Computed values

Task: estimate the revPBE result for the (111) face of palladium (Pd) (Fm-3m) (18.2 Å thick film).
Answer: density of states within about 0.2 eV of the Fermi level 2.264 states/eV per atom

Task: estimate the PET-OMat-S+D3(BJ) (machine-learned potential) result for As4P3I3 (Cm).
Answer: formation energy -0.1 eV/atom

Q: What does DFT (r2SCAN) give for Si9C (R3m)?
A: The density of states within about 0.2 eV of the Fermi level is 0.037 states/eV per atom.

Q: What does DFT (PBE) give for NbSeTe (P-6m2) (remark: doubtful)?
A: The density of states within about 0.4 eV of the Fermi level is 0.806 states/eV per atom.

Task: estimate the DFT (PBEsol) result for the (10-10) face of ordered Ge0.75Sn0.25 (P-3m1) (H-capped slab of thickness 14.4 Å).
Answer: electron affinity 4.1 eV

Q: What does DFT (PBEsol) give for the (110) surface of TiNbRu2 (P4/mmm) (4.3 Å film)?
A: The density of states within about 0.2 eV of the Fermi level is 0.851 states/eV per atom.

Task: estimate the hybrid DFT (HSE06) result for Al3Sb2P (Cmc21).
Answer: calculated smallest direct gap 2.109 eV

Task: estimate the MACE-MPA-0 (machine-learned potential) result for CdZnSiO4 (Imma).
Answer: formation energy -1.9 eV/atom

Task: estimate the DFT (PBE) result for the (010) face of Pd2Al (Pnma) (4.1 Å thick film).
Answer: mean distance to the nearest neighbour 2.525 Å, distance between the film's outermost nuclei 2.672 Å and shortest distance between two atoms 2.496 Å

Task: estimate the DFT (PBE) result for the (010) face of ordered In0.5Ga0.5N (Pmc21) (17.7 Å thick film).
Answer: ionization energy 5.1 eV

Q: What does DFT (r2SCAN) give for neutral Sn on the Ge site in TiSnGe2O8 (Cmmm) (24 atoms per supercell, pure elements as reference) (remark: doubtful: it includes the strain energy of another functional's geometry)?
A: The formation energy is -0.1 eV.

Q: What does DFT (PBE) give for a (110) film of CoAl (about 10 Å thick)?
A: The lattice constant a is 2.851 Å, the lattice constant b is 4.032 Å, the mean distance to the nearest neighbour is 2.439 Å and the height between the outermost atoms is 8.273 Å.